Simulation summary

r2SCAN run on ScCoSi3 [Cmmm, no. 65] finished: absolute value of eQV_zz/h at the cobalt nucleus = 36.3 MHz, Co NQR frequency ν_NQR (highest line) = 7.77 MHz
r2SCAN run on CaBeSi2O6 [C2/c] finished: absolute value of eQV_zz/h at the beryllium nucleus = 0.327 MHz, Be NQR frequency ν_NQR (highest line) = 0.164 MHz, principal component of the electric field gradient at the silicon site = -2.85 ×10²¹ V/m², EFG asymmetry parameter η at the Si site = 0.57
r2SCAN run on RbNiH3 [P63/mmc] finished: absolute value of eQV_zz/h at the nickel nucleus = 10.3 MHz, Ni NQR frequency ν_NQR (highest line) = 5.16 MHz, principal component of the electric field gradient at the hydrogen site = -0.49 ×10²¹ V/m², EFG asymmetry parameter η at the H site = 0.39, absolute value of eQV_zz/h at the hydrogen nucleus = 0.034 MHz, H NQR frequency ν_NQR (highest line) = 0.029 MHz
r2SCAN run on Y6MgIn [P4/mmm, no. 123] finished: absolute value of eQV_zz/h at the indium nucleus = 16.0 MHz, In NQR frequency ν_NQR (highest line) = 2.66 MHz
r2SCAN+rVV10 run on Y2CuScTe5 [Cmc21, no. 36] finished: absolute value of eQV_zz/h at the scandium nucleus = 7.35 MHz, Sc NQR frequency ν_NQR (highest line) = 1.56 MHz
r2SCAN run on HfNi2Pt [Cmcm, no. 63] finished: absolute value of eQV_zz/h at the nickel nucleus = 11.6 MHz, Ni NQR frequency ν_NQR (highest line) = 6.24 MHz
r2SCAN run on Sr2ZnGeN [P21/m, no. 11] finished: absolute value of eQV_zz/h at the germanium nucleus = 74.4 MHz, Ge NQR frequency ν_NQR (highest line) = 12.3 MHz, principal component of the electric field gradient at the nitrogen site = 2.06 ×10²¹ V/m², EFG asymmetry parameter η at the N site = 0.17, absolute value of eQV_zz/h at the nitrogen nucleus = 1.02 MHz, N NQR frequency ν_NQR (highest line) = 0.808 MHz
r2SCAN run on HfPt6Cu [P4/mmm, no. 123] finished: absolute value of eQV_zz/h at the copper nucleus = 6.99 MHz, Cu NQR frequency ν_NQR (highest line) = 3.49 MHz